crystal  case  functional  remark  Arrhenius parameter Ea for the rate constant from the adsorbed state at 400 °C [eV]  log10(k/s⁻¹) from the adsorbed state at 400 °C  decadic logarithm of the reverse reaction rate constant, k in s⁻¹, at 400 °C  log10 of the reactive sticking probability at 400 °C
amorphous SiO2 with 4.1 OH/nm²  reaction [C2H2N3]* + MoO2Cl2 → Cl* + [C2H2N3]MoO2Cl at a full inhibitor layer of 1,2,4-triazole (bound by triazole + OH* → C2H2N3* + H2O; 3.4 per nm²), 1.45 nm² cell, gas at 10 Pa  transition-state theory on ωB97M-V//r2SCAN+rVV10  not checked against measurements; from a constrained structure, not a true saddle; one patch of a glass that a learned potential made; the slab has a lower form; with estimated vibrations  1.80  -0.2  5.3  -10.7